Calculated properties

Be2AsN3 (Cmc21) by r2SCAN+rVV10 => volume 8.5 Å³ per atom
BiInNbTe5 (P1) by r2SCAN+rVV10 => volume 33.1 Å³ per atom
As4BaLaV4 (No. 123) by r²SCAN => volume 20.9 Å³ per atom
Y3NiHfN5 (C2/m) by r²SCAN => volume 12.8 Å³ per atom
BaGa2O6Ti (No. 14) by r²SCAN => volume 13.7 Å³ per atom
As2Cl7Cs (No. 62) by r²SCAN => volume 32.5 Å³ per atom
AlCd4PTe4 (No. 216) by r2SCAN+rVV10 => volume 40.1 Å³ per atom
Pd2HgPb (Fm-3m) by r²SCAN => volume 18.8 Å³ per atom
ReRu3Si4 (No. 146) by r²SCAN => volume 13.2 Å³ per atom
C3Nb3Y (No. 123) by r²SCAN => volume 13.8 Å³ per atom
CaCl2F8 (No. 15) by r²SCAN => volume 15.0 Å³ per atom
PtZrIrS5 (P-1) by r2SCAN+rVV10 => volume 20.0 Å³ per atom